DFT results

| crystal | symmetry | case | theory | remark | E$_{form}$ [eV] |
|---|---|---|---|---|---|
| Mg8In | I4/mmm | neutral Mg vacancy (next to 1 In and 11 Mg), 27-atom cell, Mg-rich | OFR2 | doubtful: it includes the strain energy of another functional's geometry | 0.9 |
| Ga7P3As4 | Imm2 | neutral P-on-As antisite (site 1 of 4), 28-atom cell, from the pure elements | r2SCAN | - | -0.1 |